Simulation summary

single Ni atom on defective monolayer h-BN (free-standing, single B vacancy); RPBE on r2SCAN+rVV10 geometries (remark: not checked against measurements; leaving the opening costs more); permeation barrier across the sheet, referenced to the landing site: 0.88 eV
single Na atom on freestanding 1H-WS2 monolayer with two adjacent S vacancies in the top S layer; HSE06+rVV10 on r2SCAN+rVV10 geometries (remark: not checked against measurements); penetration barrier from above, relative to the landing site: 7.72 eV; ΔE‡ for upward passage through the sheet, relative to the landing site on the lower face: 7.41 eV
isolated Bi atom on free-standing monolayer h-BN with a tetravacancy (one N and its 3 neighbours removed) whose 6 rim sites are occupied by O; r2SCAN+rVV10 (remark: not checked against measurements; assumes that the spin changes freely); permeation barrier across the sheet, referenced to the landing site: 2.58 eV
isolated Sc atom on a suspended pristine 1H-WSe2 monolayer; rev-vdW-DF2 on r2SCAN+rVV10 geometries (remark: not checked against measurements; assumes that the spin changes freely); permeation barrier across the sheet, referenced to the landing site: 1.62 eV
one Y atom on free-standing monolayer 1H-MoS2 with one S vacancy in the upper face; RPBE on r2SCAN+rVV10 geometries (remark: not checked against measurements); penetration barrier from above, relative to the landing site: 7.03 eV; ΔE‡ for upward passage through the sheet, relative to the landing site on the lower face: 4.65 eV
one Cr atom on free-standing monolayer 1T-PtS2 with one S vacancy in the upper face; r2SCAN+rVV10 (remark: not checked against measurements; from below, a trap on the path costs more to leave; assumes that the spin changes freely); penetration barrier from above, relative to the landing site: 2.12 eV; ΔE‡ for upward passage through the sheet, relative to the landing site on the lower face: 1.84 eV
one aluminum atom on an unsupported 1H-WSe2 monolayer with a pair of selenium vacancies stacked directly above one another in the two faces; RPBE on r2SCAN+rVV10 geometries (remark: not checked against measurements; assumes that the spin changes freely); permeation barrier across the sheet, referenced to the landing site: 1.99 eV
single Mn atom on a freestanding 1L graphene sheet with no defects; r2SCAN+rVV10 (remark: not checked against measurements; assumes that the spin changes freely); permeation barrier across the sheet, referenced to the landing site: 8.27 eV
one Ga atom on a free-standing trigonal-prismatic (1H) TaS2 monolayer missing one S atom from its upper face; rev-vdW-DF2 (remark: not checked against measurements); penetration barrier from above, relative to the landing site: 3.35 eV; ΔE‡ for upward passage through the sheet, relative to the landing site on the lower face: 3.54 eV
one In atom on a suspended 1H-MoS2 monolayer having a single upper-face S vacancy, with 4% biaxial tensile strain; r2SCAN+rVV10 (remark: not checked against measurements; assumes that the spin changes freely); penetration barrier from above, relative to the landing site: 4.56 eV; ΔE‡ for upward passage through the sheet, relative to the landing site on the lower face: 4.21 eV
one Au atom on a perfect, vacancy-free 1T-PtS2 ML sheet (freestanding); RPBE on r2SCAN+rVV10 geometries (remark: not checked against measurements); permeation barrier across the sheet, referenced to the landing site: 2.45 eV
one Ga atom on suspended graphene containing a single C vacancy; HSE06+rVV10 on r2SCAN+rVV10 geometries (remark: not checked against measurements; leaving the opening costs more); permeation barrier across the sheet, referenced to the landing site: 1.30 eV
single Cr atom on free-standing graphene with a single C vacancy (biaxial tension, 2%); HSE06+rVV10 on r2SCAN+rVV10 geometries (remark: not checked against measurements); permeation barrier across the sheet, referenced to the landing site: 2.59 eV
one W atom on a free-standing trigonal-prismatic (1H) MoTe2 monolayer missing one Te atom from its upper face; rev-vdW-DF2 on r2SCAN+rVV10 geometries (remark: not checked against measurements; from below, a trap on the path costs more to leave; assumes that the spin changes freely); penetration barrier from above, relative to the landing site: 4.98 eV; ΔE‡ for upward passage through the sheet, relative to the landing site on the lower face: 0.19 eV
one Al atom on free-standing pristine monolayer 1T-HfS2; RPBE on r2SCAN+rVV10 geometries (remark: not checked against measurements; may not be converged); permeation barrier across the sheet, referenced to the landing site: 3.45 eV
one Au atom on substrate-free graphene with a V6 hole (one C6 ring removed) and one F attached to each of its 6 rim atoms; RPBE on r2SCAN+rVV10 geometries (remark: not checked against measurements); permeation barrier across the sheet, referenced to the landing site: 1.86 eV
single Ir adatom on free-standing pristine monolayer h-BN under 4% biaxial tensile strain; RPBE on r2SCAN+rVV10 geometries (remark: not checked against measurements); permeation barrier across the sheet, referenced to the landing site: 3.79 eV
one zirconium atom on an unsupported, defect-free monolayer of GaS; HSE06+rVV10 on r2SCAN+rVV10 geometries (remark: not checked against measurements; the atom pulls one of the sheet's from its place; a trap on the path costs more to leave; assumes that the spin changes freely); permeation barrier across the sheet, referenced to the landing site: 0.89 eV
single Ir atom on freestanding monolayer 1H-MoSe2 with one Mo and three adjacent Se atoms removed from the upper face; r2SCAN+rVV10 (remark: not checked against measurements; the top is a crossing of two electronic states; leaving the opening costs more); penetration barrier from above, relative to the landing site: 0.20 eV; ΔE‡ for upward passage through the sheet, relative to the landing site on the lower face: 0.14 eV
one Sb atom on a free-standing 1H-WSe2 monolayer with an Se tetravacancy, two adjacent sites vacant in both the top and bottom faces; rev-vdW-DF2 on r2SCAN+rVV10 geometries (remark: not checked against measurements; leaving the opening costs more); permeation barrier across the sheet, referenced to the landing site: 1.85 eV
one Mg atom on free-standing monolayer h-BN with a single B vacancy; RPBE on r2SCAN+rVV10 geometries (remark: not checked against measurements; leaving the opening costs more); permeation barrier across the sheet, referenced to the landing site: 1.28 eV
single Au atom on suspended single-layer 1T-PtSe2 with one V_Se in the top face; rev-vdW-DF2 on r2SCAN+rVV10 geometries (remark: not checked against measurements; from below, a trap on the path costs more to leave); penetration barrier from above, relative to the landing site: 2.37 eV; ΔE‡ for upward passage through the sheet, relative to the landing site on the lower face: 0.69 eV
one F atom on free-standing monolayer h-BN with a four-atom hole (one N and its three neighbours) whose 6 rim atoms are replaced by O; RPBE-D3(0) on r2SCAN+rVV10 geometries (remark: r2SCAN+rVV10 missed the one such barrier measured; partly strain, at r2SCAN+rVV10's lattice constant); activation energy for crossing the sheet from the site where it lands: 1.90 eV; relative energy ΔE at the permeation TS (vs. free atom): 0.00 eV; energy relative to ½ F2 (at the transition state for passing through): 0.97 eV; energy relative to an adatom on the pristine sheet (at the transition state for passing through): 1.79 eV
single Mg atom on suspended single-layer 1T-ZrS2 with one V_S in the top face; r2SCAN+rVV10 (remark: not checked against measurements); penetration barrier from above, relative to the landing site: 2.26 eV; ΔE‡ for upward passage through the sheet, relative to the landing site on the lower face: 2.09 eV